DFT results

[r²SCAN] FeB-type HfSi, (100)-oriented surface, 13.8 Å film: electron work function = 2.68 eV
[r²SCAN] trigonal NiCo2Si6 [P-3m1, no. 164], (11-20)-oriented surface, 3.8 Å film: electron work function = 4.78 eV